Calculated properties

compound & case & functional & remark & (0/-) level relative to the valence band maximum [eV] \\
\hline
2H-tungsten diselenide & zirconium-on-tungsten substitution & G0W0 from r2SCAN + r2SCAN+rVV10 relaxation energies & less sure for a partly filled d or f shell; a lower state may be missing; not converged with the cell's size; not checked against measurements & 0.32 \\